Computed values

When the band of the O-H stretch of hydrogen-bonded OH bonded to Al and Hf (one mode per cell) at the reacting site after the step O-H* + Hf(NMe2)4 → O-Hf(NMe2)3* + HNMe2 on (OH + H)/AlN(10$\bar{1}$0) at full coverage (one OH atop each surface Al, one H atop each surface N) (computational cell 0.9 nm² in area) is calculated with DFT-PBEsol (remark: not checked against measurements; the product may have lower forms; rough, from few k-points), the I$_{IR}$ per cell (in-plane, x + y) is 780 km/mol.
We ran r2SCAN+rVV10 on the band of the antisymmetric Mo-O stretch of O bonded to Ga and Mo (one mode per cell) at the reacting site after the step MoO2Cl2 → MoO2Cl* + Cl* on pristine GaAs(110) (computational cell 1.4 nm² in area) (remark: not checked against measurements; the product may have lower forms) and found that its surface-normal component of the infrared intensity per cell is 0.0 km/mol.
We ran DFT-PBEsol on the band of the umbrella of CH3 bonded to Si (2 modes per cell) at the reacting site after the step SiMe3(NMe2) → SiMe3* + NMe2* on pristine β-Si$_3$N$_4$(0001) (computational cell 1.5 nm² in area) (remark: not checked against measurements; the product may have lower forms; rough, from few k-points) and found that its I$_{IR}$ per cell (in-plane, x + y) is 25 km/mol.
We ran DFT-PBEsol on the band of the bend of OH bonded to Si (mixed with the Si-O stretch of OH bonded to Si; motion of the slab's own bonds; the 2nd highest in wavenumber of 3 such; one mode per cell) at the reacting site before the step Hf-O-H* + ZrCl4 → Hf-O-ZrCl3* + HCl (earlier: HfCl4 binds at O-H and loses Cl as HCl, then H2O replaces the grafted group's Cl with OH, releasing HCl (three times)) on α-cristobalite SiO2(101) with 4.9 single silanols per nm² (1.6 nm² cell) (remark: not checked against measurements) and found that its surface-normal component of the infrared intensity per cell is 5.5 km/mol.
When the band of the Mo-C stretch of CH3 bonded to Mo and Si (mixed with the skeletal bend at Si bonded to three C and three Mo; one mode per cell) at the reacting site before the step F* + SiMe3* → SiMe3F (earlier: SiMe3F dissociates at its bond to F) on clean Mo(110) surface (computational cell 1.1 nm² in area) is calculated with rev-vdW-DF2 (remark: not checked against measurements), the surface-normal component of the infrared intensity per cell is 5.5 km/mol.
When the band of the bend of OH bonded to Ga and In (the higher in wavenumber of 2 such; one mode per cell) at the reacting site before the step O-H* + Si(OEt)4 → O-Si(OEt)3* + EtOH on a-InGaZnO$_4$ terminated by OH at an areal density of 6.9 nm⁻² (computational cell 1.2 nm² in area) is calculated with DFT-PBEsol (remark: not checked against measurements; one small patch, and a learned potential made the glass; rough, from few k-points), the I$_{IR}$ per cell (in-plane, x + y) is 140 km/mol.
When the band of the Si-C stretch of CH3 bonded to Si (one mode per cell) at the reacting site after the step Ga(CH3)3(g) → Ga(CH3)2* + CH3* (at two bonded surface atoms (bare Si and bare Si)) on otherwise H-covered Si(110) (1.3 nm² cell) is calculated with rev-vdW-DF2 (remark: not checked against measurements; the product may have lower forms), the surface-normal component of the infrared intensity per cell is 0.6 km/mol.
When the band of the Ir-O stretch of O bonded to Ir and Mo (2 modes per cell) at the reacting site after the step MoO2Cl2 → MoO2Cl* + Cl* on clean Ir(111) surface (computational cell 1.0 nm² in area) is calculated with r2SCAN+rVV10 (remark: not checked against measurements; the product may have lower forms), the surface-normal component of the infrared intensity per cell is 0.6 km/mol.